When the polar Pca2₁ phase of HfO2 with 6.25 cat.% Ba and 12.5 cat.% Nb (0 GPa, one Hf26Nb4Ba2O64 quasirandom supercell, spatially uniform +P to −P switching, tetragonal pathway) is calculated with HSE06 on r2SCAN+rVV10 geometries, the computed energy band gap (at the transition state) is 4.15 eV.
We ran HSE06 on r2SCAN+rVV10 geometries on polar Pca2₁ orthorhombic Hf0.5Zr0.5O2 (biaxially strained (-3%) (101) film, single Hf16Zr16O64 SQS, coherent polarization reversal through the tetragonal structure) and found that its computed energy band gap (at the transition state) is 5.99 eV.
We ran optB86b-vdW on parallel bilayer GaS with AbbA BccB stacking (biaxially strained by -2%, stacking written from the bottom layer up, anion sites capitalized) (remark: not checked against measurements) and found that its computed energy band gap is 2.28 eV.
We ran HSE06 hybrid DFT on Hf0.5Zr0.5O2 in the tetragonal P42/nmc structure with Y replacing 3.12% of the cations and F replacing 1.56% of the anions (fully relaxed, single Zr16Hf15YO63F SQS) (remark: not checked against measurements) and found that its computed energy band gap (counting any defect levels) is 5.95 eV.
When vacancy-compensated, anion-doped Pca2₁ Hf0.5Zr0.5O2 with N on 3.12% of anion sites and 1.56% of O sites empty (lattice-matched to the polar phase's (001) plane under 0% biaxial strain, own minimum-energy orientation, cation disorder from a single Hf16Zr16O61N2 SQS) is calculated with DFT (PBEsol) (remark: not checked against measurements), the computed energy band gap (counting any defect levels) is 3.30 eV.
When P42/nmc tetragonal HfO2 containing 12.5% titanium on the metal sites (lattice-matched to the polar phase's (111) plane under -2% biaxial strain, own minimum-energy orientation, cation disorder from a single Hf28Ti4O64 SQS) is calculated with HSE06 on r2SCAN+rVV10 geometries (remark: not checked against measurements; the tetragonal cell is distorted, and is tetragonal only on average), the computed energy band gap (counting any defect levels) is 4.71 eV.
When layered hexagonal AlN alloyed with Ca and Ge (4.17% and 4.17% of the cation sublattice, respectively), flat layers imposed (fully relaxed, single Al44Ca2Ge2N48 SQS) is calculated with HSE06 on r2SCAN+rVV10 geometries (remark: this method missed its lab check), the computed energy band gap (counting any defect levels) is 3.90 eV.
When ferroelectric orthorhombic ZrO2 (space group Pca21) with 3.12% of the anion sites occupied by N and 3.12% by F (lowest unconstrained ferroelectric switching pathway identified for 32 f.u., Zr32O60N2F2 supercell, zero external stress) is calculated with HSE06 on r2SCAN+rVV10 geometries, the computed energy band gap (at the transition state) is 5.21 eV.
When a parallel bilayer of Bi2SeTe2 in AbCaB CaBcA stacking (sites lettered from the bottom, anions in capitals) is calculated with rev-vdW-DF2 (remark: not checked against measurements), the computed energy band gap is 0.53 eV.
We ran DFT-LDA on a bilayer of H-WSTe (S-W-Te from the bottom) in AbA CaC stacking (stacking sequence read from the bottom up, capital letters denote anions) (remark: not checked against measurements; rough, as the gap is nearly or fully closed) and found that its computed energy band gap is 0.10 eV.
We ran HSE06 on r2SCAN+rVV10 geometries on polar orthorhombic (space group No. 29) HfO2 with Sr on 3.12% of cation sites, compensating V_O on 1.56% and uncompensated V_O on 1.56% of O sites (0 GPa, one Hf31SrO62 quasirandom supercell, spatially uniform +P to −P switching, tetragonal pathway) (remark: the tetragonal structure is distorted) and found that its computed energy band gap (at the transition state) is 2.57 eV.
When rutile-type TiO2 with 1 substitutional Lu on the Ti sublattice and 1 interstitial H per 16-formula-unit cell (most stable of the configurations tested, unstressed, P1 space group) is calculated with HSE06 on r2SCAN+rVV10 geometries (remark: not checked against measurements; the rutile cell can't hold a distortion that may lower it; 4f levels left out), the computed energy band gap is 3.49 eV.